DFT results

| formula | space group | functional | energy relative to the I-4 structure [meV/atom] |
|---|---|---|---|
| AlO4P | P21 | DFT (PBE) | 2.79 |